Relaxed structures from a DFT study of P on S's site at the S core of the 30° Shockley partial in ZnS (F-43m)

They can include metastable forms and reference structures, such as a clean host or a free molecule. Learned potentials proposed many of the starting structures, and made any amorphous part.

The defect in the dipole's cell (PS287Zn288, charge -1), relaxed in r2SCAN:
576
Lattice="20.4859 -18.6917 0.9476 19.2474 18.6917 -1.1336 0 0 15.2456" pbc="T T T"
Zn 12.667 9.672 -0.458
Zn 25.906 9.773 -0.527
S 12.691 12.04 -0.462
S 25.901 12.078 -0.487
S 21.562 5.838 -0.364
Zn 17.101 6.574 -0.358
Zn 23.735 6.644 -0.423
S 17.102 8.923 -0.398
S 23.719 8.962 -0.442
Zn 19.299 9.708 -0.393
S 19.317 12.046 -0.376
Zn 14.91 12.794 -0.389
Zn 21.521 12.847 -0.403
Zn 21.618 3.512 -0.278
S 21.554 15.177 -0.339
Zn 17.181 15.934 -0.302
S 24.025 -0.399 -0.072
Zn 19.601 0.392 -0.089
Zn 26.15 0.445 -0.102
Zn 12.993 0.348 -0.008
S 22.007 -3.497 0.094
Zn 17.555 -2.717 0.091
Zn 24.196 -2.737 0.117
S 15.398 -3.528 0.16
S 28.749 -3.441 0.221
Zn 28.736 -5.832 0.31
S 13.27 -6.657 0.354
Zn 11.04 -2.716 0.405
Zn 30.989 -2.78 0.54
Zn 8.861 -5.827 0.557
S 8.842 -3.537 0.642
S 35.441 -3.545 0.626
Zn 4.522 -2.701 0.744
S 4.58 -0.371 0.847
S 31.177 -0.4 0.807
S 37.77 -0.414 0.757
Zn 35.605 0.381 0.802
Zn 2.424 0.413 0.913
Zn 9.155 0.333 0.986
S 35.745 2.71 0.983
Zn 4.838 3.517 1.093
Zn 31.47 3.604 1.114
S 9.316 2.69 1.203
S 31.449 5.895 1.182
Zn 29.252 0.629 1.317
S 29.256 2.873 1.349
Zn 7.133 6.586 1.257
S 11.555 5.774 1.398
Zn 27.023 6.694 1.356
S 27.015 8.992 1.368
Zn 24.816 12.878 1.429
Zn 11.62 3.324 1.536
S 18.253 5.83 1.549
S 24.858 5.861 1.48
Zn 13.757 6.532 1.507
Zn 20.433 6.612 1.54
S 13.777 8.911 1.451
S 20.42 8.945 1.51
Zn 15.981 9.679 1.506
Zn 22.61 9.744 1.469
S 16.01 12.033 1.516
S 22.615 12.067 1.495
Zn 18.219 12.816 1.534
S 16.144 2.719 1.605
S 22.742 2.722 1.639
Zn 18.305 3.488 1.63
Zn 24.887 3.548 1.559
S 18.263 15.157 1.597
Zn 20.48 15.963 1.576
S 20.732 -0.394 1.833
S 27.324 -0.382 1.832
Zn 16.287 0.392 1.818
Zn 22.889 0.399 1.816
S 14.168 -0.439 1.875
S 23.079 -15.941 2.024
S 18.687 -3.502 2.006
S 25.357 -3.486 2.041
Zn 20.863 -2.723 1.986
Zn 18.709 -15.173 2.058
S 18.764 -12.843 2.128
S 25.375 -12.824 2.117
Zn 20.975 -12.051 2.101
S 20.987 -9.714 2.12
Zn 23.195 -8.942 2.127
S 16.558 -6.62 2.147
S 23.185 -6.597 2.092
Zn 18.741 -5.826 2.09
Zn 25.39 -5.843 2.131
Zn 27.563 -2.752 2.09
Zn 14.264 -2.73 2.063
Zn 14.414 -12.039 2.211
S 14.395 -9.735 2.249
S 27.623 -9.734 2.194
Zn 16.588 -8.934 2.166
S 29.848 -6.606 2.232
Zn 29.842 -8.987 2.285
Zn 12.162 -5.87 2.268
S 12.129 -3.594 2.261
Zn 9.973 -8.93 2.392
S 9.956 -6.635 2.443
Zn 32.075 -5.889 2.388
S 32.111 -3.52 2.448
Zn 34.353 -2.776 2.534
S 5.584 -3.502 2.635
Zn 7.806 -2.681 2.57
S 34.481 -0.425 2.697
Zn 32.353 0.426 2.736
Zn 38.881 0.393 2.671
S 1.315 -0.39 2.811
S 7.833 -0.383 2.751
Zn 5.711 0.414 2.757
Zn 34.699 3.523 2.898
S 32.483 2.735 3.003
S 5.926 2.752 2.997
Zn 8.221 3.423 3.113
Zn 30.352 6.682 3.104
S 8.225 5.808 3.167
Zn 28.119 3.643 3.267
S 28.146 5.926 3.25
Zn 10.466 6.531 3.299
S 10.454 8.925 3.253
Zn 25.903 9.767 3.285
S 25.894 12.071 3.324
P 12.761 2.663 3.415
S 14.935 5.835 3.408
S 21.561 5.838 3.449
Zn 17.112 6.593 3.448
Zn 23.734 6.642 3.389
S 17.113 8.941 3.413
S 23.716 8.959 3.37
Zn 12.669 9.671 3.35
Zn 19.308 9.717 3.418
S 12.691 12.04 3.35
S 19.321 12.054 3.436
Zn 14.911 12.794 3.422
Zn 21.525 12.851 3.408
S 26.011 2.748 3.47
Zn 14.884 3.445 3.485
Zn 21.612 3.511 3.536
S 21.555 15.18 3.473
Zn 17.182 15.934 3.509
S 19.45 2.722 3.556
S 10.927 -0.588 3.708
S 17.439 -0.393 3.739
S 24.025 -0.399 3.739
Zn 19.593 0.395 3.723
Zn 26.149 0.444 3.709
Zn 12.955 0.409 3.766
Zn 22 -15.166 3.934
S 22.006 -3.497 3.904
Zn 17.549 -2.712 3.902
Zn 24.195 -2.738 3.927
S 19.778 -15.963 3.957
S 22.063 -12.826 4.003
Zn 17.685 -12.051 4.04
Zn 24.286 -12.057 4.022
S 24.303 -9.706 4.036
Zn 19.883 -8.937 4.027
S 19.862 -6.607 3.998
S 26.525 -6.591 4.047
Zn 22.056 -5.835 3.99
S 15.391 -3.521 3.98
S 28.749 -3.442 4.032
S 15.481 -12.851 4.107
S 17.685 -9.727 4.067
Zn 26.523 -8.958 4.091
Zn 15.441 -5.828 4.056
Zn 28.737 -5.833 4.121
Zn 13.291 -8.953 4.165
S 13.268 -6.657 4.169
Zn 11.033 -2.756 4.214
S 11.083 -9.713 4.284
Zn 8.854 -5.842 4.367
S 35.442 -3.545 4.438
Zn 30.989 -2.781 4.351
S 8.83 -3.556 4.455
Zn 4.524 -2.7 4.554
S 31.177 -0.4 4.619
S 37.77 -0.413 4.569
Zn 35.605 0.381 4.613
S 4.582 -0.37 4.66
Zn 2.426 0.413 4.725
Zn 9.17 0.317 4.786
S 35.745 2.71 4.794
Zn 4.839 3.516 4.902
Zn 31.47 3.604 4.925
S 9.301 2.678 5.047
S 31.449 5.896 4.994
Zn 29.252 0.629 5.128
Zn 7.133 6.586 5.061
S 29.256 2.873 5.161
Zn 11.607 3.363 5.225
S 11.548 5.795 5.243
Zn 27.023 6.693 5.168
S 27.015 8.992 5.18
Zn 24.816 12.876 5.241
S 24.858 5.861 5.292
Zn 13.758 6.532 5.288
S 13.778 8.912 5.265
S 20.419 8.944 5.323
Zn 15.981 9.679 5.313
Zn 22.61 9.743 5.282
S 16.01 12.033 5.329
S 22.614 12.066 5.307
Zn 18.22 12.816 5.345
S 16.141 2.718 5.424
Zn 24.886 3.548 5.37
S 18.251 5.829 5.361
Zn 20.432 6.611 5.353
S 18.263 15.157 5.409
Zn 20.48 15.962 5.388
S 22.742 2.722 5.451
Zn 18.301 3.487 5.454
S 20.732 -0.395 5.642
S 27.324 -0.382 5.643
Zn 16.285 0.393 5.626
Zn 22.889 0.399 5.627
S 14.157 -0.423 5.686
S 23.08 -15.942 5.836
S 18.686 -3.502 5.815
Zn 20.863 -2.723 5.797
Zn 18.709 -15.173 5.869
S 18.764 -12.843 5.939
S 25.376 -12.825 5.928
Zn 20.975 -12.051 5.911
S 20.987 -9.714 5.931
Zn 23.195 -8.942 5.937
S 23.185 -6.597 5.902
Zn 18.741 -5.825 5.9
Zn 25.39 -5.844 5.94
S 25.357 -3.486 5.851
Zn 27.563 -2.753 5.9
Zn 14.26 -2.715 5.883
Zn 14.414 -12.039 6.023
S 27.622 -9.734 6.005
Zn 16.587 -8.934 5.977
S 16.558 -6.619 5.96
S 29.848 -6.606 6.043
S 14.395 -9.735 6.062
Zn 29.841 -8.987 6.092
Zn 12.163 -5.872 6.085
S 12.13 -3.594 6.082
Zn 9.973 -8.931 6.205
Zn 32.075 -5.889 6.199
S 9.956 -6.636 6.256
S 32.111 -3.52 6.26
Zn 34.353 -2.776 6.346
S 5.58 -3.503 6.448
Zn 7.801 -2.687 6.379
S 34.481 -0.425 6.508
Zn 32.353 0.426 6.547
Zn 38.88 0.393 6.483
S 1.315 -0.39 6.623
S 7.837 -0.387 6.561
Zn 5.713 0.411 6.571
Zn 34.698 3.524 6.709
S 32.483 2.735 6.814
S 5.915 2.75 6.816
Zn 8.196 3.435 6.923
Zn 30.352 6.682 6.916
S 8.214 5.815 6.984
Zn 28.119 3.643 7.079
S 28.146 5.927 7.062
Zn 10.445 6.556 7.117
S 10.449 8.938 7.073
Zn 25.906 9.772 7.096
S 25.9 12.077 7.136
S 14.908 5.805 7.219
Zn 23.735 6.643 7.201
S 17.101 8.923 7.224
S 23.719 8.961 7.182
Zn 12.668 9.673 7.16
Zn 19.299 9.708 7.228
S 12.691 12.041 7.163
S 19.317 12.046 7.247
Zn 14.91 12.795 7.234
Zn 21.521 12.847 7.22
S 12.765 2.676 7.254
S 26.012 2.749 7.281
Zn 14.948 3.444 7.291
S 21.561 5.838 7.262
Zn 17.1 6.574 7.254
S 21.553 15.176 7.285
Zn 17.182 15.934 7.321
S 19.455 2.719 7.373
Zn 21.617 3.511 7.35
S 10.937 -0.537 7.521
S 17.443 -0.396 7.549
S 24.025 -0.399 7.549
Zn 19.599 0.391 7.534
Zn 26.15 0.444 7.52
Zn 12.999 0.347 7.578
Zn 21.999 -15.166 7.745
S 22.006 -3.498 7.714
Zn 17.554 -2.716 7.714
Zn 24.195 -2.738 7.738
S 19.777 -15.963 7.768
S 22.062 -12.827 7.814
Zn 24.284 -12.056 7.831
S 24.302 -9.706 7.846
Zn 19.883 -8.937 7.837
S 19.863 -6.607 7.808
Zn 22.056 -5.835 7.801
S 15.393 -3.519 7.793
S 28.749 -3.441 7.843
S 15.481 -12.851 7.918
Zn 17.685 -12.05 7.851
S 17.685 -9.727 7.878
Zn 26.522 -8.957 7.9
S 26.524 -6.591 7.858
Zn 15.442 -5.827 7.869
Zn 28.736 -5.832 7.931
Zn 13.292 -8.953 7.978
S 13.269 -6.656 7.984
Zn 11.04 -2.724 8.014
S 11.083 -9.712 8.097
Zn 8.861 -5.83 8.178
S 35.441 -3.545 8.249
Zn 30.989 -2.78 8.162
S 8.842 -3.54 8.265
Zn 4.521 -2.702 8.366
S 31.178 -0.4 8.43
S 37.769 -0.414 8.38
Zn 35.605 0.381 8.425
S 4.581 -0.372 8.472
Zn 2.425 0.412 8.537
Zn 9.141 0.316 8.587
S 35.745 2.709 8.605
Zn 4.83 3.518 8.718
Zn 31.471 3.604 8.737
S 9.321 2.682 8.846
S 31.45 5.896 8.806
Zn 29.253 0.63 8.94
Zn 7.122 6.593 8.877
S 29.257 2.874 8.972
S 11.555 5.77 9.041
Zn 27.024 6.696 8.979
S 27.017 8.995 8.992
Zn 11.579 3.372 9.095
S 24.859 5.862 9.104
Zn 13.763 6.535 9.111
S 13.775 8.905 9.075
S 20.415 8.941 9.134
Zn 15.981 9.675 9.125
Zn 22.607 9.742 9.093
S 16.008 12.028 9.14
S 22.613 12.065 9.118
Zn 24.816 12.876 9.052
S 16.125 2.71 9.235
Zn 24.888 3.549 9.182
S 18.243 5.825 9.172
Zn 20.428 6.609 9.163
Zn 18.218 12.813 9.156
S 18.262 15.155 9.22
Zn 20.478 15.961 9.2
S 22.744 2.721 9.264
Zn 18.299 3.486 9.259
Zn 16.309 0.379 9.44
Zn 22.892 0.398 9.439
S 14.167 -0.409 9.507
S 20.735 -0.396 9.455
S 27.325 -0.382 9.454
S 23.075 -15.942 9.65
S 18.689 -3.503 9.627
Zn 20.866 -2.725 9.609
Zn 18.709 -15.174 9.68
S 18.764 -12.843 9.749
S 25.369 -12.824 9.742
Zn 20.974 -12.051 9.722
S 20.987 -9.714 9.742
Zn 23.194 -8.942 9.748
S 23.185 -6.597 9.713
Zn 18.743 -5.827 9.712
S 25.357 -3.486 9.662
Zn 27.563 -2.752 9.711
Zn 14.262 -2.718 9.691
Zn 14.415 -12.038 9.835
S 27.618 -9.73 9.818
Zn 16.588 -8.933 9.789
S 16.559 -6.618 9.771
Zn 25.39 -5.843 9.751
S 14.396 -9.734 9.874
Zn 29.834 -8.978 9.91
S 29.846 -6.601 9.857
Zn 12.163 -5.86 9.894
S 12.128 -3.579 9.887
Zn 9.974 -8.926 10.016
Zn 32.074 -5.889 10.011
S 9.958 -6.629 10.067
S 32.11 -3.52 10.071
Zn 34.353 -2.776 10.157
Zn 7.801 -2.684 10.189
S 5.582 -3.503 10.259
S 34.481 -0.425 10.319
Zn 38.879 0.392 10.294
S 1.314 -0.391 10.434
S 7.837 -0.383 10.374
Zn 5.71 0.41 10.382
Zn 32.353 0.426 10.358
Zn 34.699 3.523 10.521
S 32.483 2.735 10.625
S 5.924 2.751 10.622
Zn 8.203 3.438 10.734
Zn 30.353 6.685 10.727
S 8.216 5.815 10.79
Zn 28.121 3.645 10.89
S 28.147 5.929 10.873
Zn 10.447 6.545 10.928
S 10.45 8.926 10.878
Zn 25.905 9.772 10.908
S 25.9 12.078 10.947
S 12.766 2.672 11.04
S 14.908 5.805 11.034
Zn 23.733 6.643 11.012
S 17.101 8.922 11.036
S 23.717 8.961 10.993
Zn 12.667 9.67 10.974
Zn 19.299 9.707 11.041
S 12.69 12.037 10.974
Zn 14.91 12.792 11.045
Zn 21.521 12.846 11.031
S 26.014 2.749 11.092
Zn 14.953 3.449 11.118
S 21.558 5.837 11.072
Zn 17.103 6.575 11.071
S 19.316 12.045 11.059
S 21.553 15.176 11.096
Zn 17.181 15.933 11.132
S 19.447 2.718 11.179
Zn 21.612 3.51 11.159
S 10.933 -0.535 11.325
Zn 19.604 0.391 11.346
Zn 26.151 0.444 11.331
S 17.447 -0.397 11.364
S 24.027 -0.399 11.361
Zn 12.996 0.335 11.411
S 22.008 -3.498 11.526
Zn 17.557 -2.719 11.526
Zn 24.197 -2.738 11.55
S 19.775 -15.964 11.58
Zn 21.995 -15.165 11.558
S 22.059 -12.826 11.626
Zn 24.28 -12.054 11.645
Zn 19.884 -8.938 11.649
S 19.864 -6.608 11.62
Zn 22.058 -5.836 11.613
S 15.393 -3.515 11.602
S 15.482 -12.852 11.729
Zn 17.686 -12.052 11.662
S 17.686 -9.728 11.688
S 24.3 -9.704 11.659
Zn 26.518 -8.954 11.714
S 26.522 -6.588 11.67
Zn 15.442 -5.825 11.679
Zn 28.734 -5.828 11.744
S 28.748 -3.438 11.655
Zn 13.292 -8.948 11.788
S 13.269 -6.65 11.793
Zn 11.04 -2.722 11.83
S 11.084 -9.709 11.908
Zn 8.861 -5.828 11.99
Zn 30.989 -2.779 11.974
S 8.842 -3.537 12.076
S 35.441 -3.547 12.061
Zn 4.522 -2.702 12.178
S 31.178 -0.399 12.242
S 37.769 -0.415 12.192
Zn 35.605 0.381 12.236
S 4.58 -0.371 12.282
Zn 2.424 0.412 12.348
Zn 9.148 0.318 12.412
S 35.745 2.709 12.417
Zn 4.832 3.519 12.526
Zn 31.471 3.604 12.548
S 31.45 5.896 12.617
S 9.322 2.684 12.652
Zn 7.123 6.593 12.689
Zn 29.253 0.63 12.751
S 29.257 2.874 12.783
S 11.556 5.769 12.847
Zn 27.024 6.696 12.79
S 27.017 8.995 12.802
Zn 11.58 3.372 12.905
S 24.859 5.862 12.914
Zn 13.764 6.535 12.935
S 13.775 8.905 12.887
S 20.415 8.941 12.945
Zn 15.981 9.675 12.94
Zn 22.607 9.742 12.904
S 22.614 12.065 12.929
Zn 24.816 12.877 12.864
S 16.123 2.711 13.045
Zn 24.889 3.549 12.992
S 18.243 5.825 12.985
Zn 20.428 6.609 12.976
S 16.008 12.028 12.951
Zn 18.218 12.814 12.968
S 18.262 15.155 13.031
Zn 20.479 15.961 13.011
S 22.745 2.722 13.071
Zn 18.298 3.486 13.072
Zn 22.893 0.398 13.25
S 14.167 -0.409 13.321
S 20.736 -0.396 13.266
S 27.325 -0.381 13.266
Zn 16.309 0.379 13.257
S 18.691 -3.504 13.438
Zn 20.867 -2.725 13.42
S 23.077 -15.942 13.458
Zn 18.708 -15.173 13.493
Zn 20.973 -12.05 13.536
S 23.185 -6.596 13.526
Zn 18.744 -5.828 13.523
S 25.357 -3.485 13.475
Zn 27.563 -2.751 13.524
Zn 14.263 -2.718 13.507
S 18.764 -12.843 13.562
S 25.371 -12.823 13.55
Zn 14.415 -12.039 13.645
S 20.987 -9.714 13.555
S 27.619 -9.729 13.627
Zn 16.589 -8.936 13.598
Zn 23.194 -8.941 13.562
S 16.561 -6.622 13.578
Zn 25.389 -5.842 13.565
S 14.396 -9.735 13.682
Zn 29.836 -8.981 13.717
S 29.846 -6.603 13.665
Zn 12.163 -5.857 13.706
S 12.127 -3.576 13.7
Zn 9.974 -8.925 13.827
Zn 32.074 -5.889 13.822
S 9.958 -6.628 13.878
S 32.11 -3.52 13.882
Zn 34.353 -2.776 13.968
Zn 7.802 -2.683 14.003
S 5.583 -3.502 14.07
S 34.481 -0.425 14.131
Zn 38.88 0.393 14.105
S 1.314 -0.391 14.245
S 7.835 -0.383 14.187
Zn 5.71 0.412 14.193
Zn 32.353 0.426 14.17
Zn 34.699 3.523 14.333
S 32.483 2.735 14.437
S 5.92 2.752 14.429
Zn 8.2 3.437 14.549
Zn 30.352 6.682 14.537
S 8.218 5.817 14.597
Zn 28.119 3.644 14.701
S 28.146 5.927 14.684
Zn 10.453 6.547 14.745
S 10.451 8.932 14.684
S 12.758 2.676 14.824
S 14.909 5.803 14.849
S 26.012 2.749 14.904
Zn 14.944 3.442 14.944
S 19.456 2.719 14.984
S 10.931 -0.532 15.134
S 17.447 -0.397 15.176
S 19.777 -15.964 15.392
Zn 21.999 -15.166 15.369
S 22.062 -12.826 15.437
S 19.863 -6.607 15.432
Zn 22.056 -5.835 15.425
S 15.481 -12.851 15.541
Zn 17.685 -12.051 15.475
Zn 24.284 -12.056 15.458
S 17.685 -9.727 15.5
S 24.302 -9.705 15.47
Zn 26.522 -8.957 15.527
Zn 19.883 -8.937 15.461
S 26.524 -6.59 15.482
Zn 15.444 -5.834 15.486
Zn 13.292 -8.953 15.597
S 11.083 -9.712 15.718
